Calculated properties

Ti5MoZn4 (space group P4/mmm), neutral Ti vacancy (site 3 of 3), 40-atom cell by DFT-r2SCAN => average nearest-neighbor outward relaxation at the defect site -0.071 angstrom, greatest distance moved by any host atom 0.255 angstrom
In5Ga3P6As2 (space group Pm), neutral P vacancy (site 1 of 6), 32-atom cell by DFT (LDA) => calculated energy gap between occupied and unoccupied states 0.000 eV